compound	symmetry	case	theory	remark	⁹¹Zr dipolar hyperfine term T (A∥ = a_iso + 2T) [MHz]
monoclinic ZrO2	#14	complex of tantalum replacing zirconium and magnesium replacing zirconium (Ta_Zr–Mg_Zr), charge -2, spin 1/2, about C1 symmetry, nucleus: Zr with 7 O at 2.07 to 2.26 Å, 3.47 Å from the atom with the most spin	PBEsol on HSE06 geometries	hardly checked against measurements for such a metal; the isotropic part lacks core polarization	-1.24